Calculated properties

Compound & Case & Theory & Remark & Result \\
\hline
Br in place of one Si atom 0.6 Å below the Si-terminated hexagonal MoSi2(10-11) surface & Br relaxes off the site & BEEF-vdW on rescaled rev-vdW-DF2 geometries & the same calculation in rev-vdW-DF2 missed its lab check on pure metals & reaction energy for substituting Br for Si, consuming HBr(g) and yielding ½ H$_2$(g) and Si(s) -0.33 eV; seg. energy (ref. like site at depth 4.5 Å, negative favors this site) -4.93 eV \\
amorphous Si3N4 with 4.3 NH2 and 4.3 NH per nm² & reaction Ru(tmm)(CO)3 → Ru(tmm)(CO)2* + CO (Ru(tmm)(CO)3 = tricarbonyl(trimethylenemethane)ruthenium) at a full inhibitor layer of 1,2,4-triazole (bound by triazole + NH2* → C2H2N3* + NH3; 3.4 per nm²), 1.16 nm² cell & r²SCAN+rVV10 & one patch of a glass that a learned potential made; the slab has a lower form & Bader partial charge on the reacting Ru atom in the transition-state structure 0.81 e \\